According to r2SCAN+rVV10 shifted to the HSE06 gap, Na3La2SmS6 (space group C2/m, #12) has a n(589 nm, E ⊥ ab) of 2.25, a refractive index along the a axis at 589 nm of 2.39 and a refractive index along the b axis at 589 nm of 2.39.
At the DFT-r2SCAN level, Ti2Co5SiB2 (space group P4/mbm, #127) shows a Ti 3d partial density of states at the Fermi level per eV per Ti atom of 0.75, a Co 3d partial density of states at the Fermi level per eV per Co atom of 0.36, a Si 3p partial density of states at the Fermi level per eV per Si atom of 0.092 and a B 2p partial density of states at the Fermi level per eV per B atom of 0.17.
At the DFT-r2SCAN level, MgHf2Zn6 (space group P6/mmm, #191) shows a reflectance (λ = 450 nm) of 52 %, a reflectance (λ = 550 nm) of 56 %, a reflectance (λ = 633 nm) of 57 % and a reflectance (λ = 650 nm) of 57 %.
According to DFT-r2SCAN, ScZr3Rh4 (space group Pmmm, #47) has a lightness in the CIE L*a*b* color space of 70, an a* (CIELAB colour) of 8, a color parameter b* of 8 and a CIELAB chroma of 11.
According to r2SCAN+rVV10, PdAu2Bi2Sb2 (space group C2/m, #12) has an electronic density of states at the Fermi level N(EF) of 0.39 per eV per atom.
According to DFT-r2SCAN, Au6InSn (space group I4/mmm, #139) has a shortest Au–Au distance of 2.78 angstrom, an Au–In nearest-neighbor distance of 2.80 angstrom and an Au–Sn nearest-neighbor distance of 2.85 angstrom.
According to r2SCAN+rVV10, C6H5N5 (space group Cc, #9) has a stiffness matrix element C44 of 29.5 GPa, a stiffness matrix element C55 of 14.7 GPa, a stiffness matrix element C66 of 8.6 GPa, a stiffness matrix element C15 of -1.7 GPa, a stiffness matrix element C25 of 16.0 GPa and a stiffness matrix element C35 of 17.6 GPa.
According to r2SCAN+U, CaMg14VO16 (space group P4/mmm, #123) has an average Bader charge of Ca of 1.47 e, an average Bader charge of Mg of 1.74 e, an average Bader charge of V of 1.45 e and an average Bader charge of O of -1.71 e.
At the DFT-r2SCAN level, kyanite (Al2SiO5) (space group P-1) shows a me* of 0.42 mₑ.
According to r2SCAN shifted to the HSE06 gap, IrAsSe (space group P2_13, #198) has a coefficient of direct absorption for 589 nm light of 0.00 per μm and a limiting efficiency of a 0.5-micrometre-thick solar cell based on the direct absorption spectrum of 9.7 %.
At the r2SCAN+rVV10 level, NbOTe4Cl4 (space group P-1, #2) shows a number of electrons in occupied 5p states per Te atom of 3.7, a VBM-referenced center of mass of the occupied Te 5p partial DOS of -2.49 eV, a number of electrons in occupied 3p states per Cl atom of 5.4 and a VBM-referenced center of mass of the occupied Cl 3p partial DOS of -2.93 eV.
According to DFT-HSE06, K2HgBr4 (space group Pbam, #55) has a calculated VBM–CBM gap of 2.91 eV.
According to DFT-r2SCAN, Y3Co2Ni7 (space group R-3m, #166) has a magnetisation μ0M of 0.31 T and a spin polarization of the density of states at the Fermi level of -51 %.
According to DFT-r2SCAN, SrFe2Sn2 (space group Pmmn, #59) has an electric field gradient Vzz at Sn of 15.6 ×10²¹ V/m² and a ηQ(Sn) of 0.04.
According to DFT-r2SCAN, Hf3RuCu2 (space group P4/mmm, #123) (remark: metallic, and in good metals electrons carry most of the heat) has a B/G ratio of 2.48, a longitudinal wave speed cL of 4.40 km s⁻¹, a vt of 2.26 km s⁻¹, an average sound velocity of 2.53 km s⁻¹, a Debye temperature θD of 294 K and a theoretical minimum κL of 0.76 W m-1 K-1.
At the r2SCAN+rVV10 shifted to the HSE06 gap level, Cs3OBr (space group P6_3/mmc, #194) shows a static refractive index n(0) of 1.80, an optical permittivity ε_opt of 3.25, an index of refraction n for 589 nm light of 1.86, a long-wavelength Δn of 0.016, a refractive-index anisotropy at 589 nm of 0.024 and an Abbe number of 20.
At the DFT-r2SCAN level, SmAlGe (space group I4_1md, #109) shows an absorptive part of the interband relative permittivity at 3 eV of 13 and an absorptive part of the interband relative permittivity at 5 eV of 11.
According to DFT-r2SCAN, Pd3Te2Se6 (space group R-3, #148) has an electric field gradient Vzz at Te of 29.9 ×10²¹ V/m², a ηQ(Te) of 0.00, an electric field gradient Vzz at Se of 36.1 ×10²¹ V/m² and a ηQ(Se) of 0.81.
According to DFT-r2SCAN, Ca2Au3GaGe4 (space group P-4m2, #115) has a mean Bader atomic volume of calcium of 14.4 Å³, a mean Bader atomic volume of gold of 25.9 Å³, a mean Bader atomic volume of gallium of 17.2 Å³ and a mean Bader atomic volume of germanium of 19.8 Å³.
At the DFT-r2SCAN level, YCu7O12 (space group Im-3, #204) shows a me* of 1.60 mₑ.
At the r2SCAN+rVV10 shifted to the HSE06 gap level, SrLaAgTeSe2 (space group Cmcm, #63) shows a static refractive index n(0) of 2.59, an optical permittivity ε_opt of 6.71, an index of refraction n for 589 nm light of 2.85, a long-wavelength Δn of 0.041, a refractive-index anisotropy at 589 nm of 0.068 and a photon energy at which the direct absorption coefficient reaches 1 μm⁻¹ of 2.59 eV.
At the r2SCAN+rVV10 level, K4Ru2OBr10 (space group I4/mmm, #139) shows a volume per atom of 28.6 Å³/atom.
According to DFT-r2SCAN, VPd8Cu2 (space group C2/m) has an average Bader charge of V of 1.32 e, an average Bader charge of Pd of -0.23 e and an average Bader charge of Cu of 0.26 e.
According to DFT-r2SCAN, SrNiGa4 (space group Cmcm, #63) has a number of electrons in occupied 3d states per Ni atom of 8.9, a centre of gravity of the occupied Ni 3d states with respect to the Fermi energy of -2.13 eV, a number of electrons in occupied 4s states per Ga atom of 1.2, a centre of gravity of the occupied Ga 4s states with respect to the Fermi energy of -6.03 eV, a number of electrons in occupied 4p states per Ga atom of 2.2 and a centre of gravity of the occupied Ga 4p states with respect to the Fermi energy of -3.05 eV.